Calculated properties

CuCo4InSe8 (space group F-43m)
functional: r2SCAN meta-GGA
mean atomic volume: 19 Å³/atom

Ba<sub>2</sub>NbO<sub>4</sub> (space group #139)
functional: r2SCAN meta-GGA
density: 6.36 g/cm3
E<sub>hull</sub> (compound itself excluded from the hull): 5 meV per atom
atomization energy per atom: 6.13 eV per atom
density of states at the Fermi energy: 0.29 per eV per atom

Li3ZnNb4O12 (space group P1), (1-10) surface
functional: r2SCAN meta-GGA
surface energy γ: 1.0 J/m^2

CGaMo<sub>2</sub> MAX phase (space group #194)
functional: r2SCAN meta-GGA
electrical resistivity due to phonon scattering at room temperature in the direction of highest conductivity (r²SCAN plus any spin-orbit coupling correction): 24.73 micro-ohm cm

TaW (space group Pm-3m)
functional: r2SCAN meta-GGA
K<sub>0</sub>: 257 GPa

GdMo<sub>4</sub>O<sub>16</sub>Rb<sub>5</sub> (space group #10)
functional: r2SCAN+U
computed minimum direct band gap: 4.30 eV

SrCd2O3 (space group Immm)
functional: r2SCAN meta-GGA
mean atomic volume: 15 Å³/atom

Bi<sub>2</sub>Ge<sub>2</sub>S<sub>5</sub> (space group #164)
functional: r2SCAN+rVV10
density: 5.75 g/cm3
E<sub>hull</sub> (compound itself excluded from the hull): 85 meV per atom
atomization energy per atom: 3.48 eV per atom

Cd<sub>4</sub>S<sub>5</sub>Zn (space group #36)
functional: r2SCAN+rVV10
elastic shear modulus: 19 GPa
Young's modulus: 51 GPa

Sn4TeS3 (space group Pm), temperature: 600, bands: hse06, doping: 19
functional: r2SCAN's bands fitted to HSE06's (with spin-orbit coupling)
signed HSE06+SOC energy gap of the underlying bands (negative = overlap): 0.67 eV

MgPd<sub>2</sub> (space group #63)
functional: r2SCAN+rVV10
current spin polarization P (majority minus minority): 0.00 %
rms Fermi velocity: 6.76 10⁵ m/s
lowest plasma frequency ω<sub>p</sub> along any direction: 4.63 eV
resistivity–mean free path product: 14.0 10⁻¹⁶ Ω m²
ρλ figure of merit along the optimum axis: 12.4 10⁻¹⁶ Ω m²
product of bulk resistivity and mean free path along the least favourable axis: 15.5 10⁻¹⁶ Ω m²

β-CSi
functional: r2SCAN meta-GGA
density: 3.22 g/cm3
E<sub>hull</sub> (compound itself excluded from the hull): -299 meV per atom
atomization energy per atom: 6.44 eV per atom
measured: density 3.217 g/cm³ (β, zincblende, x-ray), cohesive energy 6.34 eV per atom (β (cubic))